transition-state theory on HSE06-D3(BJ)//r2SCAN+rVV10 gives the reaction MoO2Cl2 → MoO2Cl* + Cl* at a full inhibitor layer of aniline (bound by aniline → C6H6N* + H*; 1.7 per nm²) on bare amorphous HfO2 surface (1.19 nm² cell, gas at 10 Pa) (remark: not checked against measurements; from a constrained structure, not a true saddle; in the adsorbed product the ligand only bridges to the surface; no saddle was found; one patch of a glass that a learned potential made; the product can fall back, so it assumes a further step that takes 1 s; with estimated vibrations) a base-10 logarithm of the per-site net rate in s⁻¹ at 250 °C, assuming no competing reactions of -4.2, a base-10 logarithm of the per-site net rate in s⁻¹ at 400 °C, assuming no competing reactions of -3.7 and a base-10 logarithm of the per-site net rate in s⁻¹ at 550 °C, assuming no competing reactions of -5.3.